DFT results

cubic gallium arsenide (F-43m), O interstitial at the perfect screw dislocation, Burgers vector 1/2⟨110⟩, line along ⟨110⟩, core structure: glide set, reconstructed with a double period, one defect per 16.0 Å of line; r²SCAN; nearest-neighbor distance of O in bulk, q = 0: 1.75 angstrom; Löwdin partial charge of O in the bulk for the 0 charge state: -0.73 e; V_rel in bulk (charge state 0): 13.2 Å3